At the ωB97M-V//ωB97X-D3(BJ) level, the gas-phase ligand exchange Hf(N(CH3)2)3Cp + SiH2Cl2 → Hf(N(CH3)2)2CpCl + SiH2ClN(CH3)2 shows a quantum tunnelling correction factor at 100 °C from the Eckart model for the highest transition state of 1, a quantum tunnelling correction factor at 200 °C from the Eckart model for the highest transition state of 1, a quantum tunnelling correction factor at 300 °C from the Eckart model for the highest transition state of 1 and a quantum tunnelling correction factor at 400 °C from the Eckart model for the highest transition state of 1.
At the ωB97M-V//ωB97X-D3(BJ) level, the gas-phase ligand exchange NiCp(NO) + AlCl3 → NiCl(NO) + AlCpCl2 (remark: spin-contaminated) shows a quantum tunnelling correction factor at 100 °C from the Eckart model for the highest transition state of 1, a quantum tunnelling correction factor at 200 °C from the Eckart model for the highest transition state of 1, a quantum tunnelling correction factor at 300 °C from the Eckart model for the highest transition state of 1 and a quantum tunnelling correction factor at 400 °C from the Eckart model for the highest transition state of 1.